Computed values

[HSE06] Rb2RuCl5Br (I4mm), (100) surface, 10.6 Å film: net magnetic moment μ = 0.2 μ_B/atom
[PET-OMat-S (machine-learned potential)] Mg2MnS6Sc2 (C2/m): cell volume per atom = 20 A^3/atom
[r²SCAN] C4HfZr3 (R-3m), P incorporated on the C sublattice (P_C) (next to 6 Zr), 1 of 16 replaced: a = 3.345 Å, lattice parameter c = 32.82 Å, average bond length at the dopant site (6 nearest neighbors) = 2.482 Å, relative change in mean atomic volume = 2.522 %
[HSE06] AgAl7La2 (P4mm), neutral vacancy on the Al sublattice (V_Al) (site 4 of 5), 40-atom supercell: density of electronic states g(E) within roughly 0.4 eV on either side of the Fermi level = 0.269 states/eV per atom
[PBEsol] W (Pm-3n), substitutional Pt (Pt_W) (12-fold site), 1 of 32 replaced: density of electronic states g(E) within roughly 0.4 eV on either side of the Fermi level = 0.503 states/eV per atom
[PBEsol] PdCo2Ge2 (P4/mbm): cell volume per atom = 13 A^3/atom
[GAM] BeHg2Te3 (Cmc21), (100) surface, 6.5 Å film: calculated Eg = 1.3 eV
[HISS] CsGeBrI2 (P1), Cl substituting for I, 1 in 14: calculated widest band gap in the vicinity of the Fermi level = 1.879 eV, calculated HOMO-LUMO gap = 1.879 eV
[BEEF-vdW] C4SiTaZr2(11-20) slab (P3m1), 5.1-Å-thick slab: density of electronic states g(E) within roughly 0.2 eV on either side of the Fermi level = 0.371 states/eV per atom
[r²SCAN] Sc4SiZn3 (R-3m), neutral vacancy on the Zn sublattice (V_Zn) (next to 8 Sc and 6 Zn), 32-atom supercell: average displacement of first-nearest-neighbor atoms away from the defect site = -0.039 Å, max. displacement of host atoms = 0.088 Å
[HSE06] Au2Ba (I4_1/amd): calculated Eg = 0.0 eV
[r²SCAN] CSi12Sn3 (Fmm2): me* = 0.27 m_e